Computed values

We ran r²SCAN+U on TiVO₃ (0001) [R3̄] (outermost layer V, subsurface 3 O) and found that its calculated surface electronic gap is 1.04 eV.

When a (101̄)-oriented surface of Y₂SiO₅ (yttrium orthosilicate) [P2₁/c] (outermost layer O, subsurface 2 O) is calculated with DFT (r2SCAN), the calculated surface electronic gap is 5.05 eV.

We ran DFT (r2SCAN) on the (110) surface of FeCr2Se4 [C2/m] (ending in Se over Cr) and found that its calculated surface electronic gap is 0.30 eV.

We ran r²SCAN+U on the (110) surface of NaCaMn2(HPO4)2(PO4) [C2/c] (ending in O over NaMnO) and found that its calculated surface electronic gap is 3.70 eV.

When the (0001) surface of CuI [P-3m1] (ending in I over Cu) is calculated with r²SCAN+rVV10, the calculated surface electronic gap is 2.09 eV.

When a (101)-oriented surface of LaAgOS (lanthanum silver oxysulfide) [P4/nmm] (outermost layer La, subsurface AgO) is calculated with DFT (r2SCAN), the calculated surface electronic gap is 1.48 eV.

When a (101̄0)-oriented surface of K₃P (potassium phosphide) [P6₃/mmc] (outermost layer half a plane of K, subsurface K₂P) is calculated with r²SCAN+rVV10, the calculated surface electronic gap is 0.59 eV.

When Sc₂GeS₄ (001) [Pnma] (outermost layer Ge, subsurface S and S) is calculated with DFT (r2SCAN), the calculated surface electronic gap is 1.37 eV.

When Ba₂AlS₄ (010) [P1̄] (outermost layer Ba, subsurface Ba and 3 S) is calculated with r²SCAN+rVV10, the calculated surface electronic gap is 2.09 eV.

We ran DFT (r2SCAN) on M-type lutetium tantalate (111̄) (outermost layer O, subsurface Lu) and found that its calculated surface electronic gap is 4.44 eV.

When CaGa₄O₇ (111) [C2/c] (outermost layer Ca, subsurface Ga) is calculated with DFT (r2SCAN), the calculated surface electronic gap is 2.62 eV.

We ran r²SCAN+rVV10 on Ba₅In₄Te₄S₇ (010) [Imm2] (outermost layer Te, subsurface In) and found that its calculated surface electronic gap is 1.66 eV.